Calculated properties

SnIrTe4 (space group C2/m); r²SCAN; formation energy: -0.25 eV per atom
PbZnCu2S4 (space group I-4); GGA-PBEsol; density of states within about 0.2 eV of the Fermi level: 0.286 states/eV per atom
AlNb4SiC2 (space group P-6m2); HISS+SOC; calculated band gap: 0.00 eV
Ge3SnO6 (space group R-3); GGA-PBEsol; elastic Debye temperature: 504.9 K
BiGa2PO8 (space group Cmmm); GGA-PBEsol (remark: doubtful: differences from other cells or methods may come from unequal k-meshes, smearings or other settings; without LO-TO splitting); highest zone-center phonon: 783 cm⁻¹
Rh6Mg2C (space group Fm-3m); PET-MAD-S 1.6 (machine-learned potential); bulk modulus: 201 GPa
Al3BN2As2 (space group P3m1); GGA-PBEsol; lowest optical phonon at the zone centre (negative if imaginary): 56.60 cm⁻¹
MgSc2HfN4 (space group P2/m); PET-OMAD-S (machine-learned potential) (remark: without LO-TO splitting); highest zone-center phonon: 684 cm⁻¹